## Mn3NiTi2O8 (space group R-3m)
DFT-LDA results
remark: not the ground state; doubtful: it includes the strain energy of another functional's geometry
ΔE_mix vs. Fd-3m Ni2TiO4 and Fd-3m Mn2TiO4: 29.70 meV atom⁻¹